Computed values

We ran LDA on wurtzite AlN with 16.7% Be and 16.7% Ge on the cation sublattice (σ = 0, single SQS configuration, Al₃₂Be₈Ge₈N₄₈) (remark: the same calculation in r2SCAN+rVV10 missed its lab check) and found that its k_t² is 4.9 %. When In₂LiRh (Fm3̄m) is calculated with RPBE + Boltzmann transport with electron-phonon scattering (remark: the same calculation in r2SCAN missed its lab check), the ρ_ph(295 K) is 10.5 μΩ·cm and the electron mean free path λ at 295 K, from the ρλ product and the phonon-limited resistivity is 9.36 nm. We ran DD-r²SCAN on Hg at the Si position (Hg_Si) in quartz (O₂Si) (P3₂21) (μ_tot(q = -1) = 1 μB, μ_tot(q = -2) = 0 μB, q = -1 in a metastable atomic configuration) (remark: such values missed their lab check) and found that its emission FWHM at 0 K for electron capture in charge state -1 is 0.56 eV and its emission bandwidth at 0 K for hole capture by a center of charge -2 is 0.52 eV. When a free-standing (-111) film of 3 cation layers cut from monoclinic (P21/c) ZrO2 (with 4 H2O taken up on each face per 44 Å² cell) is calculated with LDA on r²SCAN+rVV10 geometries (remark: not checked against measurements; some molecules are loosely bound and turn easily; sensitive to the arrangement of H), the absolute vacuum-level difference between the two surfaces is 0.94 eV. We ran rev-vdW-DF2//r²SCAN+rVV10 on the etch step (*Si)2(*SiCl)GeCl + Cl2(g) → (*Si)2GeCl2 + *SiCl2 (Cl2 breaking the Ge-Si dimer bond; Ge in place of the reacting Si atom) on Si(100)-(2×1):Cl with one Cl on each dimer atom (1.18 nm² supercell) (remark: not checked against measurements) and found that its energy of adsorption before the reaction step (negative if bound) is -0.16 eV, its reaction energy ΔE_r from the isolated reactants to the product is -1.20 eV and its reaction energy from the separated reactants to the product, at the best site found is -1.33 eV. When the aqueous conversion of [Ca(NH2OH)(H2O)7]²⁺ (square antiprismatic, singlet, ligand bound by 1 O on N, protonated at amine N) to [Ca(NH2OH)(H2O)8]²⁺ (tricapped trigonal prismatic, singlet, ligand bound by 1 amine N, protonated at O on N) (balanced by liquid water; ligand, in any protonation state: hydroxylamine) is calculated with LC-ωPBE-D3(BJ)/SMD//B3LYP-D4 with no outer waters (remark: not checked against measurements), the Gibbs energy change under standard-state conditions at 25 °C is 19.2 kJ/mol. When Rh_Pd in a-Pd₈₀Si₂₀ (arithmetic mean over sites) is calculated with RPBE on r²SCAN geometries (remark: not checked against measurements; a learned potential made the glass; some hops don't start from their lowest state; some hops differ from the host atom's; only 2 sites gave a value; sites were chosen for an easy hop of the host's atom), the attractive interaction energy with a neighbouring Pd vacancy (negative if repulsive) is -0.10 eV. When a C atom (bonded to H and 2 C; one of 5 alike) of intact adsorbed aniline on p(2×1)-O/Mo(110) (0.5 ML, threefold hollow) (θ = 0.89 nm⁻²) is calculated with RPBE ΔSCF on r²SCAN+rVV10 geometries (remark: its lab check passed, but had no case like this), the C 1s XPS peak position on a Fermi-referenced binding-energy scale calibrated with one measured line is 284.39 eV. We ran r²SCAN on r²SCAN+rVV10 geometries on intact adsorbed MoCl5 on clean (110) surface of tungsten (θ = 0.88 nm⁻²) (remark: may be in another magnetic state; at best metastable, as a reacted form is lower) and found that its work function Φ of the adsorbate/substrate system is 5.63 eV. When a Ga atom (neighbours O at 1.85, 1.89, 1.91 and 2.03 Å; H at 1.69 Å; nearest metal In at 2.95 Å; 1.69 Å from the defect) at an O vacancy holding one H (charge -1; as H on metal; the missing O was bonded to 3 In and 1 Ga; nearest metals Ga at 2.0 Å, In at 2.2 Å, In at 2.3 Å, In at 2.7 Å and In at 3.0 Å) in low-density a-InGaZnO₄ (ρ = 5.53 g/cm³) is calculated with HSE06 on r²SCAN geometries (remark: such values missed their lab check; a learned potential made the glass; metals trap two of the electrons, and in HSE06 such forms are almost never as stable as charge +1), the C_Q (e²qQ/h) of ⁷¹Ga is 14.0 MHz and the quadrupole asymmetry parameter η is 0.48. We ran PBEsol on 6 atomic planes of cubic (rock-salt) TiN(001) sandwiched between two fcc Rh(111) electrodes (films in order from the bottom, supercell of 16/11/16 surface cells, strained ≤ 1.6% to match, close-packed rows of each film at 4° then 4° to those of the film below, lower and upper leads as twin variants) (remark: the same calculation in r2SCAN missed its lab check; an idealized interface) and found that its work of adhesion (W_adh) of the TiN interlayer to the lower Rh is 2.24 J/m^2 and its work of adhesion W_ad of the interface between TiN and the top Rh layer is 2.28 J/m^2. When an O atom (bonded to 2 In and 2 Zn; 2.48 Å from the defect) at interstitial H (charge -1; as a hydroxyl; nearest metals Zn at 2.4 Å, Zn at 2.5 Å, In at 2.5 Å, In at 2.6 Å and In at 2.7 Å) in a-InZnO (In:Zn = 1:1) is calculated with LAK on r²SCAN geometries (remark: such values missed their lab check; a learned potential made the glass; it may ionize in a larger cell; metals trap two of the electrons, and in HSE06 such forms are almost never as stable as charge +1; includes a lasting rearrangement of the glass), the nuclear quadrupole coupling constant C_Q of ¹⁷O is 1.89 MHz. We ran a collision-limit estimate on PBE0-D3(BJ) on the gas-phase reaction [AlH2(NEt2)]2 → 2 AlH2(NEt2) (remark: not checked against measurements) and found that its upper-limit estimate of log10(k_∞ / s⁻¹) at T = 200 °C is -5.5, its upper-limit estimate of log10(k_∞ / s⁻¹) at T = 300 °C is -1.0 and its upper-limit estimate of log10(k_∞ / s⁻¹) at T = 400 °C is 2.2. We ran LDA on wurtzite AlN with 16.7% Ca and 16.7% Si on the cation sublattice ((0001) film, +3% biaxial strain, one Al₃₂Ca₈Si₈N₄₈ SQS, single-domain) (remark: not checked against measurements) and found that its piezoelectric tensor element e33 is 1.95 C/m², its piezoelectric tensor element e31 is -0.41 C/m², its piezoelectric tensor element e15 is -0.18 C/m² and its effective e31 of a clamped film is -1.27 C/m². We ran r²SCAN + T-matrix and Boltzmann transport on Zr at the C position (Zr_C) in 4H-CSi (P6₃mc) (4H phase, Zr displaced from the quasi-cubic C site on relaxation, +2 charge state, 1×10²⁰ defects per cm³, without phonon-electron scattering) (remark: this method missed its lab check on dopants that give free carriers; the defect's scattering is probably a little low) and found that its 300 K lattice thermal conductivity k_⊥c is 113 W/(m K) and its lattice thermal conductivity along the c axis at room temperature is 109 W/(m K). We ran r²SCAN+rVV10 on an F atom (bonded to C, and to Ru of the surface; F-C 1.41 Å, F-surface Ru 2.41 Å) of intact adsorbed hexafluorobutadiene on clean (0001) surface of ruthenium (θ = 0.99 nm⁻²) and found that its vertical offset Δz from the highest non-H atom of the pre-adsorption surface is 2.3 Å.